[PBEsol (partly with r2SCAN force constants) + T-matrix and Boltzmann transport] beta-Ga₂O₃, Au-for-Ga substitution, oct. Ga site, uncharged, defect conc. 1E20/cm³, cell edges a > c > b (remark: the same calculation in r2SCAN missed its lab check): lattice thermal conductivity at 300 K (along a) = 10.5 W/(m K), lattice thermal conductivity at 300 K (along b) = 16.6 W/(m K), lattice thermal conductivity at 300 K (perpendicular to a and b) = 13.4 W/(m K)
[HSE06 (partly with r2SCAN force constants) + T-matrix and Boltzmann transport] C (space group Fd3̄m, no. 227), substitutional Mg dopant, defect conc. 1E20/cm³, zero charge, 2 unpaired e⁻ (remark: the same calculation in r2SCAN missed its lab check; leaves out scattering by the defect's spin or reorientation; rough, as its spin state depends on the k-points; rough, as a distortion around the defect is nearly unstable): lattice thermal conductivity at 300 K (free paths limited by boundaries to 20 nm) = 56.3 W/(m K), lattice thermal conductivity at 300 K (free paths limited by boundaries to 100 nm) = 128 W/(m K), lattice thermal conductivity at 300 K (free paths limited by boundaries to 1000 nm) = 200 W/(m K)
[HSE06 (partly with r2SCAN force constants) + T-matrix and Boltzmann transport] ZnO, Pd-for-Zn substitution, charge state +1, 3 unpaired electrons, free-carrier scattering neglected, defect concentration 1 × 10²⁰ cm⁻³, directionally averaged (remark: the same calculation in r2SCAN missed its lab check on dopants that give free carriers; the defect's scattering is probably a little low; leaves out scattering by the defect's spin or reorientation): lattice thermal conductivity at 300 K (free paths limited by boundaries to 20 nm) = 9.35 W/(m K), lattice thermal conductivity at 300 K (free paths limited by boundaries to 100 nm) = 17.1 W/(m K), lattice thermal conductivity at 300 K (free paths limited by boundaries to 1000 nm) = 27.7 W/(m K)
[HSE06 (partly with r2SCAN force constants) + T-matrix and Boltzmann transport] ZnInGaO₄ (space group R3m, no. 160), Cr-for-Ga substitution, ordered model, q = +1, spin moment 2 μ_B, without phonon-carrier scattering, n_def = 1×10²⁰ cm⁻³ (remark: the same calculation in r2SCAN missed its lab check on dopants that give free carriers; the defect's scattering is probably a little low; leaves out scattering by the defect's spin or reorientation; the real, disordered material conducts heat much less well): lattice thermal conductivity at 300 K (along c) = 17.4 W/(m K)
[HSE06 (partly with r2SCAN force constants) + T-matrix and Boltzmann transport] InN, Fe interstitial, charge state +2, 4 unpaired electrons, free-carrier scattering neglected, directionally averaged (remark: the same calculation in r2SCAN missed its lab check on dopants that give free carriers; the defect's scattering is probably a little low; leaves out scattering by the defect's spin or reorientation): lattice thermal conductivity at 300 K (1e17 defects/cm³) = 132 W/(m K), lattice thermal conductivity at 300 K (1e18 defects/cm³) = 128 W/(m K), lattice thermal conductivity at 300 K (1e19 defects/cm³) = 104 W/(m K), lattice thermal conductivity at 300 K (1e20 defects/cm³) = 55.6 W/(m K), lattice thermal conductivity at 300 K (1e21 defects/cm³) = 22.7 W/(m K)
[r2SCAN + T-matrix and Boltzmann transport] corundum (Al₂O₃), C-for-O substitution, defect conc. 1E20/cm³, zero charge, 2 unpaired e⁻, directional avg. (remark: this method missed its lab check; leaves out scattering by the defect's spin or reorientation): lattice thermal conductivity at 300 K (with only the defect's mass change) = 39.4 W/(m K), lattice thermal conductivity at 300 K (with only the defect's force-constant change) = 36.9 W/(m K)
[HSE06 (partly with r2SCAN force constants) + T-matrix and Boltzmann transport] bixbyite In2O3 (space group Ia-3), B on O's site, charge +5, B relaxed off the site, like an interstitial beside a vacancy, no free-carrier scattering (remark: the same calculation in r2SCAN missed its lab check on dopants that give free carriers; the defect's scattering is probably a little low; rough, as it's largely extrapolated to long waves): lattice thermal conductivity at 300 K (1e21 defects/cm³) = 4.18 W/(m K)
[PBEsol (partly with r2SCAN force constants) + T-matrix and Boltzmann transport] 3C-SiC (space group F-43m), interstitial Mn, charge +1, no free-carrier scattering, 1e20 defects/cm³ (remark: the same calculation in r2SCAN missed its lab check on dopants that give free carriers; the defect's scattering is probably a little low; may not be converged in the phonon mesh): lattice thermal conductivity at 300 K (with only the defect's force-constant change, as if it had no mass) = 319 W/(m K)
[r2SCAN + T-matrix and Boltzmann transport] wurtzite GaN (space group P63mc), interstitial F, charge +1, no free-carrier scattering, 1e20 defects/cm³, averaged over directions (remark: this method missed its lab check on dopants that give free carriers; the defect's scattering is probably a little low; rough, as an atom is too loosely held to be harmonic; its structure depends on the supercell's size): lattice thermal conductivity at 300 K (with only the defect's force-constant change, as if it had no mass) = 106 W/(m K)
[PBEsol (partly with r2SCAN force constants) + T-matrix and Boltzmann transport] monoclinic HfO₂, P-for-O substitution, O_3c site, defect charge +1, P relaxed to an interstitial-like position next to the vacated site, n_def = 1×10²⁰ cm⁻³, without scattering by free carriers, averaged over x, y and z (remark: the same calculation in r2SCAN missed its lab check on dopants that give free carriers; the defect's scattering is probably a little low; the host's anharmonic force constants fit less well than usual): lattice thermal conductivity at 300 K (free paths limited by boundaries to 20 nm) = 4.41 W/(m K), lattice thermal conductivity at 300 K (free paths limited by boundaries to 100 nm) = 6.42 W/(m K), lattice thermal conductivity at 300 K (free paths limited by boundaries to 1000 nm) = 8.76 W/(m K)
[r2SCAN + T-matrix and Boltzmann transport] AlN, Mg interstitial, direction-averaged value for charge-neutral defects (remark: this method missed its lab check): lattice thermal conductivity at 300 K (1e17 defects/cm³) = 343 W/(m K), lattice thermal conductivity at 300 K (1e18 defects/cm³) = 331 W/(m K), lattice thermal conductivity at 300 K (1e19 defects/cm³) = 259 W/(m K), lattice thermal conductivity at 300 K (1e20 defects/cm³) = 123 W/(m K), lattice thermal conductivity at 300 K (1e21 defects/cm³) = 43.7 W/(m K)
[HSE06 (partly with r2SCAN force constants) + T-matrix and Boltzmann transport] MgO, Cu interstitial, net charge +2, 1 unpaired e⁻, 1E20 defects/cc, free-carrier scattering omitted (remark: the same calculation in r2SCAN missed its lab check on dopants that give free carriers; the defect's scattering is probably a little low; leaves out scattering by the defect's spin or reorientation; may not be converged in the phonon mesh; rough, as an atom is too loosely held to be harmonic): lattice thermal conductivity at 300 K (with only the defect's force-constant change, as if it had no mass) = 30.0 W/(m K)
[HSE06 (partly with r2SCAN force constants) + T-matrix and Boltzmann transport] zinc-blende BP (space group F4̄3m, no. 216), C interstitial, neutral charge state (remark: the same calculation in r2SCAN missed its lab check; from a small supercell, whose images affect the defect strongly): lattice thermal conductivity at 300 K (1e17 defects/cm³) = 527 W/(m K), lattice thermal conductivity at 300 K (1e18 defects/cm³) = 476 W/(m K), lattice thermal conductivity at 300 K (1e19 defects/cm³) = 321 W/(m K), lattice thermal conductivity at 300 K (1e20 defects/cm³) = 134 W/(m K)